DFT results

* gas-phase oxidative addition MoHCp(CO)2 + H2O → MoH2Cp(OH)(CO)2: ωB97X-D3(BJ) interatomic distance of the former O–H bond in the product 2.44 angstrom, O-H Mayer BO (cleaved bond, product) 0.00, Mo–O internuclear separation for the product's new bond 2.05 angstrom, Mayer's bond order for the new molybdenum-oxygen bond in the reaction product 0.90, Mo–H internuclear separation for the product's new bond 1.68 angstrom, Mayer's bond order for the new molybdenum-hydrogen bond in the reaction product 0.87
* gas-phase Rh(hfac)(CO)$_2$ + H$_2$O oxidative addition yielding RhH(hfac)(OH)(CO)$_2$, hfac: hexafluoroacetylacetonate: ωB97X-D3(BJ) interatomic distance of the former O–H bond in the product 2.52 angstrom, O-H Mayer BO (cleaved bond, product) 0.00, Rh–O internuclear separation for the product's new bond 1.96 angstrom, Mayer's bond order for the new rhodium-oxygen bond in the reaction product 0.89, Rh–H internuclear separation for the product's new bond 1.53 angstrom, Mayer's bond order for the new rhodium-hydrogen bond in the reaction product 0.91
* reactant complex of the gas-phase oxidative addition Rh(acac)(cod) + CH3OH → RhH(CH3O)(acac)(cod), singlet; acac: acetylacetonate, cod: 1,5-cyclooctadiene: ωB97X-D3(BJ) interatomic distance R(O-H) for the bond cleaved during the reaction 0.97 angstrom, MBO of the O–H bond that breaks in the reaction 0.94, distance between the Rh and O atoms that become bonded in the reaction 3.85 angstrom, Mayer bond order for the rhodium–oxygen bond established in the course of the reaction 0.00, distance between the Rh and H atoms that become bonded in the reaction 3.16 angstrom, Mayer bond order for the rhodium–hydrogen bond established in the course of the reaction 0.00
* transition state of the gas-phase oxidative addition Ir(hfac)(CO)2 + H2O → IrH(hfac)(OH)(CO)2, singlet path; hfac: hexafluoroacetylacetonate: ωB97X-D3(BJ) length of the O-H bond being cleaved 1.38 angstrom, breaking-bond O-H MBO 0.38, length of the forming Ir–O bond 2.07 angstrom, Mayer bond order of the incipient Ir···O bond 0.59, length of the forming Ir–H bond 1.65 angstrom, Mayer bond order of the incipient Ir···H bond 0.60